DFT results

## beta-O2Pb, Sr-on-Pb substitution, 1 in 8
DFT-PBEsol results
remark: doubtful
substitution energy E_sub: -0.29 eV

## NbWMn4 intermetallic (P-3m1), (10-10) slab, 12.2 Å film
DFT-r2SCAN results
remark: doubtful: the cells may be in different spin or electronic states, so their differences needn't come from the stated change
E_vac − EF: 4.32 eV